crystal	case	theory	remark	result
hexagonal WSe2 (2H, P63/mmc) with 6.25% F occupancy of the Se site (2.0×10²¹ F atoms/cm³)	layered bulk, q = 0 dopants in a periodic supercell, cell fixed at the host r2SCAN+rVV10 lattice, dopant site m, spin-orbit coupling not included	TASK on r2SCAN+rVV10 geometries	not checked against measurements; another form is close in energy, and other methods may prefer it	shift on doping of the lowest level into which the conduction band edge splits (majority spin) -0.125 eV; spectral weight of the lowest level into which the conduction band edge splits (majority spin) 14 %; shift on doping of the second-lowest level into which the conduction band edge splits (majority spin) -0.023 eV; spectral weight of the second-lowest level into which the conduction band edge splits (majority spin) 31 %; shift on doping of the third-lowest level into which the conduction band edge splits (majority spin) 0.067 eV; spectral weight of the third-lowest level into which the conduction band edge splits (majority spin) 21 %
melt-quenched amorphous InGaZnO4 (quench rate 3 K/ps)	H on metal at an O vacancy holding one H (charge -1; with two electrons trapped on metals)	LAK on r2SCAN geometries	such values missed their lab check, which had only other elements; a learned potential made the glass; some sites may ionize in a larger cell; some sites include a lasting rearrangement of the glass; most sites are probably less stable than at charge +1	size of the quadrupole coupling C_Q of ²H (mean over 29 sites) 0.064 MHz; size of the quadrupole coupling C_Q of ²H (lowest of 29 sites) 0.031 MHz; size of the quadrupole coupling C_Q of ²H (highest of 29 sites) 0.104 MHz; scatter (1σ) of the size of the quadrupole coupling C_Q of ²H (over 29 sites) 0.018 MHz; size of the quadrupole coupling C_Q of ²H (mean over the 4 sites where it's bonded to 1 Ga) 0.088 MHz; size of the quadrupole coupling C_Q of ²H (mean over the 5 sites where it's bonded to 1 Ga and 1 Zn) 0.079 MHz
O/Ru(0001) at θ = 1/4 ML, hcp hollow sites, (2×2)	gain peak (mostly the rock of CH3 bonded to N; the 2nd highest in wavenumber of 3 such) in the infrared difference spectrum (after less before, reacting groups only, field normal to the surface, 20 cm-1 line width) of the step Ti(NMe2)4 → Ti(NMe2)3* + NMe2*, lateral cell size 1.0 nm²	r2SCAN+rVV10	such values missed their lab check in r2SCAN+rVV10; the product may have lower forms	harmonic wavenumber 1118 cm-1
clean Ge(100)-p(2×2) with buckled dimers	C atom (bonded to 3 C) of intact adsorbed Pt(MeCp)Me3, adsorbate coverage of 0.78 per nm²	HSE06 ΔSCF on r2SCAN+rVV10 geometries	its lab check passed, but had no case like this; partly dissociated, with a bond stretched by over 18%; at best metastable, as a reacted form is lower; less sure, as electrons probably drifted into a level that the hole pulls down	core-level C 1s binding energy (from the vacuum level of the adsorbate-free surface, calibrated to one measured line) 289.35 eV